Computed values

Formula  System  Theory  Remark  Forward barrier, highest climb from a minimum to a saddle point [eV]  Reverse activation energy, taken as the largest rise from a minimum to a saddle point [eV]
amorphous SiO<sub>2</sub> with 4.1 OH groups per square nanometer  reaction O-H* + O-SiHCl2* → (O)2SiHCl* + HCl (later ligand exchange; following O-H* + SiHCl3 → O-SiHCl2* + HCl; the grafted Si is bonded to one O of the surface), lateral cell area of 1.45 nm²  ωB97M-V//r²SCAN+rVV10  r2SCAN+rVV10 missed its lab check on barriers; one patch of a glass that a learned potential made  1.16  1.23